First-principles data

Formula, Case, Functional, Remark, Result
Mo-on-Mo(321) thermal ALD (Mo(C5H5)2H2 → O₂ → H₂), "doses: 10 Pa for 2 s then 100 Pa for 10 s then 100 Pa for 10 s, with 5 s purges", a mean-field microkinetic model on r2SCAN+rVV10//rev-vdW-DF2 (worse than guessing on published processes), "this model missed its lab check; every site acts as a step edge in the model; the precursor already loosens a ligand as it lands; the model has no sink for the precursor's carbon, so any that stays limits growth; saturation is unsure, as dense layers rebuild the surface", ALD window start temperature (temperature scan 50 to 400 °C) 350 °C
"thermal ALD of Rh on Rh(111) from RhH(CO)4, then O2, then H2", "doses: 10 Pa for 2 s then 100 Pa for 10 s then 100 Pa for 10 s, with 5 s purges", a mean-field microkinetic model on r2SCAN+rVV10//rev-vdW-DF2 (worse than guessing on published processes), "this model missed its lab check; the model has no sink for the precursor's carbon, so any that stays limits growth; the slab's lower magnetic state isn't used", ALD window start temperature (temperature scan 50 to 400 °C) 50 °C
"AB-type thermal ALD process (A = RhF₆, B = SiH₄) for RhSi on Si-terminated RhSi(011) in the MnP structure (lattice constants b < a < c)", "doses: 10 Pa for 2 s then 100 Pa for 10 s, with 5 s purges", a mean-field microkinetic model on optB88-vdW//rev-vdW-DF2 (worse than guessing on published processes), "this model missed its lab check; some by-products' volatility is assumed; saturation is unsure, as dense layers rebuild the surface; a dose's limit may be the assumed depth at some temperatures", "ALD window start temperature (temperature scan 50 to 400 °C) 50 °C; upper bound of the ALD temperature window, 50–400 °C scan 400 °C"
"thermal ALD of Ir on Ir(111) from Ir(acac)3, then O3, then H2", "doses: 10 Pa for 2 s then 100 Pa for 10 s then 100 Pa for 10 s, with 5 s purges, acac: acetylacetonate", a mean-field microkinetic model on rev-vdW-DF2 (worse than guessing on published processes), "this model missed its lab check; the model has no sink for the precursor's carbon, so any that stays limits growth; the precursor may go on decomposing, so the real window may end far lower; the film may be impure", ALD window start temperature (temperature scan 50 to 400 °C) 150 °C
Ru thermal ALD process RuCp2/H₂O on Ru(0001), "doses: 10 Pa for 2 s then 100 Pa for 10 s, with 5 s purges", a mean-field microkinetic model on r2SCAN+rVV10//rev-vdW-DF2 (worse than guessing on published processes), "this model missed its lab check; the model has no sink for the precursor's carbon, so any that stays limits growth", ALD window start temperature (temperature scan 50 to 400 °C) 375 °C
thermal ALD of NiSi₂ on Si-terminated NiSi₂(111) using NiCl₂ and then Si₃H₈, "doses: 10 Pa for 2 s then 100 Pa for 10 s, with 5 s purges", a mean-field microkinetic model on optB88-vdW//rev-vdW-DF2 (worse than guessing on published processes), "this model missed its lab check; growth from the precursor alone may be false; some by-products' volatility is assumed; saturation is unsure, as dense layers rebuild the surface; a dose's limit may be the assumed depth at some temperatures", "ALD window start temperature (temperature scan 50 to 400 °C) 175 °C; upper bound of the ALD temperature window, 50–400 °C scan 300 °C"
"thermally driven ALD of TiSi₂ on the silicon-terminated (021) plane of its C49 polymorph (cell edges b > c > a), dosing TiBr₄ and then SiH₄", "doses: 10 Pa for 2 s then 100 Pa for 10 s, with 5 s purges", a mean-field microkinetic model on optB88-vdW//rev-vdW-DF2 (worse than guessing on published processes), this model missed its lab check; some by-products' volatility is assumed, "ALD window start temperature (temperature scan 50 to 400 °C) 250 °C; upper bound of the ALD temperature window, 50–400 °C scan 400 °C"